one additional O atom incorporated in an amorphous NbN matrix, in one cell, at the highest saddle of the easiest endless path, with nearby atoms Nb 2.16, Nb 2.19, Nb 2.23, N 2.42, Nb 2.51, Nb 2.62, Nb 2.70 Å away, without zero-point energy
functional: RPBE on rescaled r2SCAN geometries
remark: not checked against measurements; for H in metallic glasses such barriers are mostly above the measured ones; a learned potential made the glass
activation energy of permeation (per atom, from triplet O2 gas): -0.91 eV
activation energy of diffusion: 2.52 eV

TaN(001)/a-HfO2/TaN(001) stack with 4.8 extra O atoms per nm², O atom (bonded to 1 Si at 1.64 Å and 2 Hf at 2.08 to 2.20 Å; bonded to the added Si; 4.3 Å into the amorphous HfO2 from the electrode's outer plane) at Si on Hf's site (3.0 Å into the amorphous HfO2 from the electrode's outer plane) in a stack
functional: r2SCAN ΔSCF
remark: atoms' shifts narrowly missed their lab check; one small model of the interface; the stack has a lower, rebuilt form; includes a wider rearrangement of the stack
core-level O 1s binding-energy shift (relative to the same atom without the defect): 1.06 eV

reaction of BHBr2 with H2 to form BH2Br and HBr in the gas phase
functional: PBE0-D3(BJ)//ωB97X-D3(BJ)
remark: the same calculation in ωB97M-V missed its lab check on activation energies
activation enthalpy at 298 K (from separated reactants, singlet path): 99.2 kJ/mol

Pt(111) with adsorbed CH2NCH
functional: rev-vdW-DF2
remark: this method missed its lab check
formation energy (against CH4(g), NH3(g) and H2(g)): 2.36 eV

two-atom system of uncharged Re and Os in free space, most stable electronic state found, E = 0 for the dissociated atoms
functional: scalar-relativistic MP2
remark: not checked against measurements; lacks spin-orbit coupling, which matters here
interaction energy (1.1 Å apart): 171.3 eV
interaction energy (1.2 Å apart): 102.1 eV
interaction energy (1.3 Å apart): 59.39 eV
interaction energy (1.4 Å apart): 32.65 eV

α-cristobalite SiO2(101) surface with 4.9 single silanol groups per nm², surface O atom (bonded to H and Si, and to Al of the adsorbate; level with the adsorbate-free surface's top heavy atom) beside the adsorbed product of the step O-AlEt2* → O-Al(CH2CH2)* + C2H6 (earlier: AlEt3 monomer binds at O-H and loses Et as C2H6), at a coverage of 0.61/nm²
functional: r2SCAN ΔSCF on r2SCAN+rVV10 geometries
remark: its lab check passed, but had no case like this; the product may have lower forms
core-level O 1s binding energy (from the vacuum level of the adsorbate-free surface, calibrated to one measured line): 540.32 eV
core-level O 1s binding-energy shift (relative to the substrate's own line): 2.35 eV
initial-state part of the O 1s shift (relative to the substrate's own line): 1.97 eV
final-state (screening) part of the O 1s shift (relative to the substrate's own line): 0.38 eV

rutile TiO2, technetium at the titanium position, N↑ − N↓ equivalent to 1 μB at q = +2 and 2 μB at q = +1
functional: HSE06
remark: depends on the cell's size
transition level above valence band (+2/+1): 1.41 eV
transition level below conduction band (+2/+1): 2.01 eV

HfO2:(La,P) in the polar Pca2₁ phase, on 3.12% and 3.12% of cation sites respectively, stress-free, Hf30LaPO64 SQS supercell, one configuration
functional: LDA
remark: not checked against measurements
Hill bulk modulus: 217 GPa
Hill shear modulus: 105 GPa

cubic PtAl2 (space group Fm-3m), sulfur hopping between interstitial positions, lowest-energy state has S occupying a Pt site with that Pt displaced, partial pressures of H2S and H2 both 1 bar, assuming dilute solution and no compound
functional: PBEsol + harmonic transition-state theory on rescaled r2SCAN geometries and vibrations
remark: not checked against measurements; the lowest interstitial has a host atom off its site, which may take a high barrier to reach; in the undisturbed crystal it would dissolve less, bind to vacancies much more strongly and perhaps move faster; beyond the dilute limit, so only a formal value
log10 of the permeability in atoms/(m s) (100 °C): -8.5
log10 of the permeability in atoms/(m s) (400 °C): 4.3
log10 of the permeability in atoms/(m s) (800 °C): 10.3

α-AlF3(11-20) surface, reaction Al* + 3 F* + 2 HI(g) → Al vacancy + AlFI2(g) + 2 HF(g) at a top Al atom (originally bonded to 5 F), in-plane supercell area: 1.39 nm2
functional: RPBE//r2SCAN+rVV10
remark: r2SCAN+rVV10 missed its lab check on which materials etch
overall reaction energy per atom removed: 2.79 eV

the reaction Rh(EtCp)(CO)2* → Rh(CO)2* + (EtCp)* on Rh(111) precovered with 10.2 H per nm², 1.57 nm² cell
functional: rev-vdW-DF2
remark: this method missed its lab check on clean surfaces' barriers; DFT didn't follow the whole path
activation barrier from the adsorbed reactant: 0.78 eV
energy of the transition state relative to the gas-phase reactant: -2.33 eV
energy of the transition state less that on the clean surface, both relative to the gas: 0.71 eV

tetragonal HfSiO4 (space group I41/amd), cobalt at the hafnium position, N↑ − N↓ equivalent to 6 μB at q = +1 and 5 μB at q = 0
functional: HSE06
remark: the same atoms are lower as another defect; the spin is unsure; such values missed their lab check
effective phonon energy (charge +1, along the +1/0 configuration coordinate): 28 meV
relaxation energy (charge 0, from the geometry of charge +1): 1.25 eV
Huang Rhys factor (charge 0, from the geometry of charge +1): 31
effective phonon energy (charge 0, along the +1/0 configuration coordinate): 34 meV
emission width at 0 K (electron capture at charge +1): 0.51 eV

α-Al2O3 (space group R-3c), manganese at the aluminum position, charge -1, spin 5/2, about C3 symmetry, nucleus: Al with 6 O at 1.83 to 2.02 Å, 2.82 Å from the atom with the most spin, mean of 3 alike
functional: r2SCAN on HSE06 geometries
remark: the isotropic part lacks core polarization
isotropic ²⁷Al hyperfine coupling a: 0.24 MHz
axial ²⁷Al hyperfine coupling b (A∥ = a + 2b): 0.82 MHz

the gas-phase protolysis Pt(CH3)(cod)I + HI → Pt(cod)I2 + CH4, cod: 1,5-cyclooctadiene
functional: PW6B95-D3(BJ)//ωB97X-D3(BJ)
remark: the same calculation in ωB97M-V missed its lab check on transition metals' reaction enthalpies
reaction enthalpy at 298 K: -132.5 kJ/mol

amorphous In-Ga-Zn oxide (In:Ga:Zn = 5:1:6), O atom (bonded to 3 In and 1 Zn; 3.53 Å from the defect) at an O vacancy (charge +2; the missing O was bonded to 2 In and 2 Zn; nearest metals In at 2.2 Å, Zn at 2.5 Å, Zn at 2.5 Å, Zn at 2.9 Å and Zn at 3.2 Å)
functional: r²SCAN
remark: not checked against measurements; a learned potential made the glass; includes a lasting rearrangement of the glass; without the cell's charged background, about 0.2 eV higher per unit of positive charge; with the core hole its sign may differ
initial-state O 1s binding-energy shift (relative to its element's mean in the defect-free film): -0.12 eV
initial-state O 1s binding-energy shift (relative to the same atom without the defect): -0.09 eV

wurtzite GaN with Be on 25% of the cation sites and Ge on 25% of the cation sites, stress-free, one quasi-random Ga24Be12Ge12N48 cell, single domain
functional: HSE06
remark: the same calculation in r2SCAN+rVV10 missed its lab check
piezoelectric constant d33: 1.6 pm/V
piezoelectric constant d31: -0.8 pm/V
piezoelectric constant d15: -1.4 pm/V
piezoelectric constant d33,f of a clamped film (along c): 1.27 pm/V

Ta(NtBu)(NEt2)3 adsorbed on bare β-Si3N4(0001), coverage 0.67 per nm², intact
functional: r2SCAN+rVV10
remark: not checked against measurements; the surface is metastable, as it has a lower form
adsorption energy (negative if bound): -4.29 eV

zircon (ZrSiO4), aluminum–nitrogen defect pair (Al_Si–N_O), charge +3, spin 1/2, about C1 symmetry, nucleus: Si with 4 O at 1.62 to 1.64 Å, 3.04 Å from the atom with the most spin
functional: PBEsol on HSE06 geometries
remark: the isotropic part lacks core polarization
isotropic ²⁹Si hyperfine coupling a: -0.07 MHz
axial ²⁹Si hyperfine coupling b (A∥ = a + 2b): -0.46 MHz

amorphous InGaO_x (In/Ga = 3/1), O atom (bonded to 4 In; 2.90 Å from the defect) at an O vacancy holding two H (charge +2; as one H on metal and a hydroxyl; the missing O was bonded to 4 In; nearest metals In at 2.2 Å, In at 2.2 Å, In at 2.2 Å, In at 2.7 Å and In at 3.8 Å)
functional: r²SCAN
remark: such values missed their lab check; a learned potential made the glass
quadrupole coupling C_Q of ¹⁷O: -1.97 MHz
field-gradient asymmetry η: 0.17

zinc-blende ZnS(110), with one H2S for each top Zn, a third of them split into SH and H, band of the S-H stretch of weakly hydrogen-bonded SH2 bonded to Zn (the 2nd highest in wavenumber of 3 such; one mode per cell) at the reacting site before the step S-H* + SiMe3(NMe2) → S-SiMe3* + HNMe2, 1.2 nm² cell
functional: GGA-PBEsol
harmonic wavenumber: 2211 cm-1

intermediate in the aqueous cleavage of the Ge-Ge bond of Ge(OGeH3)(GeH3)2-GeH3 (a cluster model of germanium under its native oxide) by HF, 3 further explicit waters, etchant at 1 mol/L, direct path with no adduct; at this point: with the bond broken and a new group on the center
functional: ωB97M-V/SMD//B3LYP-D4
intrinsic atomic orbital charge on the central Ge: 0.94 e
intrinsic atomic orbital charge on the leaving Ge: -0.30 e
Ge-F Wiberg bond order (new bond): 0.58

pristine hexagonal La2O3(0001), N atom (bonded to 2 C, and to La of the surface) of intact adsorbed pyridine, at a coverage of 0.83/nm²
functional: r2SCAN on r2SCAN+rVV10 geometries
Bader charge of N (ground state): -1.31 e

ZrCl2* + H* → ZrCl* + HCl* on Al-terminated D0₂₃-ZrAl3(110)
functional: harmonic transition-state theory on optB88-vdW//rev-vdW-DF2
remark: the same calculation in rev-vdW-DF2 missed its lab check on barriers
log10 of the backward rate constant in s⁻¹ (300 °C, per site at unit coverages): 12.0

gas-phase dissociation GaCl2(hmds)⁻ → GaCl2 + hmds⁻, hmds: bis(trimethylsilyl)amido
functional: ωB97M-V//ωB97X-D3(BJ)
remark: not checked against measurements
dissociation energy at 0 K: 2.78 eV

HfO2(001) (monoclinic, hydroxylated, bridging OH at 7.6 nm⁻²), O atom (bonded to H and C, and to Hf of the surface; donating an H bond to O) of intact adsorbed EtOH, at a coverage of 0.95/nm²
functional: r2SCAN ΔSCF on r2SCAN+rVV10 geometries
remark: its lab check passed, but had no case like this
core-level O 1s binding energy (from the vacuum level of the adsorbate-free surface, calibrated to one measured line): 538.52 eV
core-level O 1s binding-energy shift (relative to the substrate's own line): 3.22 eV
initial-state part of the O 1s shift (relative to the substrate's own line): 1.85 eV
final-state (screening) part of the O 1s shift (relative to the substrate's own line): 1.37 eV

cubic BN (space group F-43m), struck B lattice atom, 4-fold coordinated by N, 184 atoms in the cell, 0 K, knock-on direction ≈3° from [-1-1-1] and 68° from an outward bond vector, N atom 4.7 Å ahead and 0.2 Å off that line, one run with recoil energy 61.6 eV
functional: r2SCAN molecular dynamics
kinetic energy of the struck atom (at 258.78 fs): 0.10 eV

elementary step SiH4* + Cl* ⟶ SiH3* + HCl* on Cl-precovered Ir(111) at 7.8 Cl per nm², periodic surface cell of 1.03 square nanometres
functional: r2SCAN+rVV10//rev-vdW-DF2
remark: the same calculation in rev-vdW-DF2 missed its lab check on clean surfaces' barriers; a pose with a barely broken bond is lower; an adsorbed state may be short-lived; only a state on top of the layer, and a chemisorbed one may have been missed; it may split as it lands; the search may have missed a lower arrangement of the layer; only an estimate, as no saddle converged; the top lies below the separated reactants or products
activation barrier from the separately adsorbed reactants: -0.92 eV

one additional S atom incorporated in an amorphous TiSi matrix, averaged over structural models
functional: r²SCAN
remark: not checked against measurements; a site's energy may be too low, if the glass itself settled; a most stable site has a host atom moved to another place, and a lower one may have been missed; a learned potential made the glass
zero-point correction to the solution energy at the most stable site (from triplet S2 gas): 0.04 eV

gaseous La(SH), name: (sulfanyl)lanthanum
functional: binary-encounter-Bethe (BEB) theory on G0W0 levels//ωB97X-D3(BJ)
remark: not checked against measurements; spin-contaminated
total electron-impact ionization cross section at 50 eV: 13.3 Å²
total electron-impact ionization cross section at 70 eV: 12.7 Å²
total electron-impact ionization cross section at 100 eV: 11.4 Å²
total electron-impact ionization cross section at 200 eV: 8.10 Å²
total electron-impact ionization cross section at 500 eV: 4.40 Å²
total electron-impact ionization cross section at 1000 eV: 2.58 Å²

single Ca atom on unsupported 1H-phase TaS2 monolayer with one substitutional O at an upper-face S site
functional: rev-vdW-DF2
remark: the same calculation in r2SCAN+rVV10 missed its lab check
binding energy (at its deepest site, against the free atom, positive if bound): 5.30 eV
energy relative to the free atom (at the transition state for passing through): 0.07 eV
energy relative to bulk Ca (at its deepest site): -3.44 eV
energy relative to bulk Ca (at the transition state for passing through): 1.93 eV
energy relative to an adatom on the pristine sheet (at its deepest site): -0.50 eV
energy relative to an adatom on the pristine sheet (at the transition state for passing through): 4.87 eV

AlN (space group P63mc), cleavage on the (11-22) plane, wurtzite structure, a corrugated cut whose sides interlock by 0.31 Å, with Al outermost on one side and N on the other
functional: r²SCAN
longitudinal elastic stiffness along the plane's normal: 387 GPa

free-standing (011) slab of polar orthorhombic (Pca21) ZrO2 with 8 cation layers, polar direction [001], 1×2 periodicity, OH⁻/H⁺ adsorbed on the positive/negative surface, 1 of each ion per 76 Å² cell
functional: r2SCAN+rVV10
remark: not checked against measurements; the bare film is only metastable; sensitive to the arrangement of H
change in ionisation energy from the bare film (from the bulk band edge, mean of both faces): 0.49 eV